First-principles data

SevenNet-0 (machine-learned potential) gives Co2Pt2Cu in Imm2 a bulk modulus K of 168 GPa.
r²SCAN+D3(BJ) gives β-PbO an effective mass of electrons of 0.34 m0.
hybrid DFT (HSE06) predicts that the (001) facet of LiBiF4 in I4_1/a (8.4 Å thin film) has a surface energy per unit area of 0.5 J/m².
SG4 gives In5Ga3Te2Se4S2 in Pm (remark: doubtful: it includes the strain energy of another functional's geometry) an enthalpy of formation of -0.4 eV/atom.
TASK gives the (001) facet of cubic BaSi2 (11.7 Å thin film) a calculated band-gap energy of 0.0 eV. Experimentally, bulk BaSi2 (phase not stated) has a band gap of 1.3 eV (indirect, approximate).
DFT (r2SCAN) predicts that the (010) facet of CaMg5Pt6 in Cmmm (19.1 Å thin film) has a ⟨d_NN⟩ of 2.716 Å, a film thickness (nucleus to nucleus) of 17.60 Å and a shortest interatomic distance of 2.646 Å.
PBEsol+DMFT gives Ru2Ni2Cu in P-3m1 a largest long-lived d-shell local moment in the paramagnetic state of 0.169 μ_B, a largest instantaneous d-shell magnetic moment of 1.565 μ_B and a mass enhancement m*/m of 1.505.
rMS-RPBEl gives Tl(Sn) in SnSb2Te4 in R-3m (1/4 substitution) (remark: doubtful: it includes the strain energy of another functional's geometry) a substitutional energy of 0.2 eV.
DFT-PBEsol predicts that the (11-20) facet of Co4Pt2Cu in R-3m (5.2 Å thin film) has a ⟨d_NN⟩ of 2.385 Å, a film thickness (nucleus to nucleus) of 4.051 Å and a shortest interatomic distance of 2.297 Å.
HSE12s predicts that the (0001) facet of MgIn2As2 in P6_3/mmc (8.6 Å thin film) has an average DOS within approximately ±0.2 eV of the Fermi level of 0.648 states/eV per atom.
DFT-PBEsol predicts that S(Cl) in Sr2HFCl2 in P-4m2 (1/16 substitution) (remark: doubtful: two programs disagree under PBEsol) has a maximum atom-resolved spin moment of 0.538 μ_B.
DFT-PBEsol predicts that the (11-20) facet of NaNdSe2 in R-3m (8.4 Å thin film) has a ⟨d_NN⟩ of 2.830 Å, a film thickness (nucleus to nucleus) of 6.383 Å and a shortest interatomic distance of 2.787 Å.
DFT-PBEsol gives the (10-10) facet of RbAgF2 in R-3m (7.1 Å thin film) a surface energy per unit area of 0.2 J/m².
hybrid DFT (HSE06) gives Sc(Mg) (4-fold site) in Mg3Nb6O11 in P-3m1 (1/6 substitution) (remark: doubtful: it includes the strain energy of another functional's geometry) a substitutional energy of -0.7 eV.
DFT (r2SCAN) gives the (101) facet of Hf3Si2 in P4/mbm (8.0 Å thin film) an electron work function of 3.8 eV.
PET-MAD-S 1.6 (machine-learned potential) predicts that V2B3 in Cmcm has an enthalpy of formation of -0.9 eV/atom. When it is measured, the formation enthalpy is -345.18 kJ/mol (298 K).
DFT-PBEsol gives a thin film exposing the (010) face of FePd5 (thickness ≈ 11 Å, Cu substituted for the outermost Pd) an electron work function of 4.4 eV.
DFT-PBEsol gives a thin film exposing the (100) face of Rb2PBr5 (thickness ≈ 12 Å, indices referred to the ordered cell, Cl substituted for the outermost Br) a ⟨d_NN⟩ of 2.676 Å, a thickness excluding van der Waals radii of 10.96 Å and a distance from a substituted site to the nearest host atom in the film of 2.243 Å.
hybrid DFT (HSE06) predicts that the (001) facet of AuBiAs in P2_13 (6.6 Å thin film) has a calculated band-gap energy of 0.4 eV.
hybrid DFT (HSE06) predicts that a thin film exposing the (11-20) face of PdSe2 (thickness ≈ 8 Å, Mo substituted for the outermost Pd) has an electron work function of 5.4 eV.
optB88-vdW predicts that neutral Vac(Se) (site 1 of 6) in Ge8SSe6Te in P1 (32 atoms per supercell, pure elements as reference) (remark: doubtful: it includes the strain energy of another functional's geometry) has an energy of formation of 2.2 eV.
DFT-PBEsol gives the (100) facet of LaMn2SiN in Cmcm (3.8 Å thin film) (remark: not the ground state) a magnetic moment of 0.8 μ_B/atom.
GFN1-xTB (tight binding) gives SnSi in P21 (remark: doubtful: it relaxed to a cell whose proportions differ from the given one's by over 8%) a V/N of 20 Å³ per atom.
hybrid DFT (HSE06) predicts that PbBiPO5 in P-1 (remark: doubtful) has a m_h* (harmonic average over directions) of 1.498 m0.